InGaZnO4 (amorphous, quench rate = 3 K/ps), Zn atom (bonded to 4 O; 3.54 Å from the defect) at interstitial H (charge +1; as a hydroxyl; nearest metals Zn at 2.6 Å, Ga at 2.6 Å, Zn at 2.7 Å, In at 2.8 Å and In at 3.2 Å) by r2SCAN meta-GGA (remark: such values missed their lab check; a learned potential made the glass; includes a lasting rearrangement of the glass) → C_Q (e²qQ/h) of ⁶⁷Zn -13.1 MHz, quadrupolar asymmetry 0.16